## amorphous HfO2 with 6.7 OH per 100 Å² of surface, reaction O-H* + Hf(NMe2)4 → O-Hf(NMe2)3* + HNMe2 (Hf(NMe2)4 = tetrakis(dimethylamido)hafnium) at a full inhibitor layer of HCOOH (bound by HCOOH + OH* → CHO2* + H2O; 6.7 per nm²), less one molecule per cell,, 10 Pa gas pressure, 1.19 nm² cell
transition-state theory on rev-vdW-DF2//r²SCAN+rVV10 results
remark: not checked against measurements; a lower path may exist; an unconfirmed saddle; one patch of a glass that a learned potential made; other bonds change too; the inhibitors move aside, over an unknown barrier; with estimated vibrations
lg(r_net / s⁻¹) per site, competing pathways excluded, T = 150 °C: 1.5
lg(r_net / s⁻¹) per site, competing pathways excluded, T = 250 °C: -0.1
lg(r_net / s⁻¹) per site, competing pathways excluded, T = 350 °C: -1.1